BaAgOS (C2/m) | HSE06 | ΔH$_{f}$ -1.32 eV atom⁻¹
Ni(OH)3 (R3c) | r²SCAN+U+rVV10 | maximum local magnetic moment 1.14 Bohr magnetons | magnetization 0.24 T | magnitude of the spin polarisation P at the Fermi energy 100 %
H$_{3}$B$_{7}$O$_{9}$ (C2) | PBE | magnetic moment 0.00 Bohr magnetons per atom
Ba$_{3}$CrSbO$_{3}$ (P6$_{3}$/m) | r²SCAN+rVV10 | maximum local magnetic moment 2.25 Bohr magnetons | magnetization 0.00 T | ferromagnetic stabilization energy relative to the lowest competing magnetic order -270 meV per magnetic atom
NiCoTa2Te2 (R3m) | r²SCAN+rVV10 | crystallographic density D$_{x}$ 9.48 g/cc | cohesive energy E$_{c}$ 5.50 eV atom⁻¹ | DOS at the Fermi level 0.341 per eV per atom
Fe$_{7}$As (Im$\bar{3}$m) | r²SCAN | maximum local magnetic moment 2.86 Bohr magnetons | magnetization 2.25 T | magnitude of the spin polarisation P at the Fermi energy 22 % | ferromagnetic stabilization energy relative to the lowest competing magnetic order 144 meV per magnetic atom
K$_{2}$As (R$\bar{3}$m) | HSE06 with spin-orbit coupling | calculated E$_{gap}$ 0.36 eV
Cu$_{2}$S (P4$_{2}$/mnm) | r²SCAN+rVV10 | crystallographic density D$_{x}$ 6.02 g/cc | cohesive energy E$_{c}$ 3.97 eV atom⁻¹ | DOS at the Fermi level 0.057 per eV per atom [observed: Cu2S (phase not stated): cohesive energy 3.55 eV per atom (heats of formation); Cu2S (rhombic, P21/c): density 5.6 g/cm³ (288 to 298 K)]
LiSrBi (Pnma) | r²SCAN | average volume per atom 29.0 Å³ per atom
FeOsCl$_{8}$ (P2) | r²SCAN+U+rVV10 | magnetic moment 0.00 Bohr magnetons per atom
Ti$_{2}$O (P$\bar{3}$m1) | r²SCAN | ΔH$_{f}$ -1.97 eV atom⁻¹
Cs$_{2}$NiTe$_{2}$ (Immm) | r²SCAN | r2SCAN electronic dielectric constant 6.56
RuVSe (F$\bar{4}$3m) | PBE | maximum local magnetic moment 1.05 Bohr magnetons | magnetization 0.23 T | magnitude of the spin polarisation P at the Fermi energy 94 % | ferromagnetic stabilization energy relative to the lowest competing magnetic order 56 meV per magnetic atom
TlInCl2 (Fm-3m) | r²SCAN+rVV10 | magnetic moment 0.00 Bohr magnetons per atom
Bi$_{2}$Se$_{3}$ (Pbcn), NM calculation | r²SCAN+rVV10 | calculated minimum direct band gap 0.93 eV [observed: Bi2Se3 (R-3m): band gap 0.3 eV (298 K)]
B$_{4}$O$_{4}$F$_{4}$ (I4/mmm) | r²SCAN0 | calculated minimum direct band gap 9.51 eV | crystallographic density D$_{x}$ 1.88 g/cc | energy above the lowest-energy combination of other phases 23 meV/atom